DFT (LDA) run on Pb2 Se1 Te1 in Pmmm finished: volume = 29.6 Å³/atom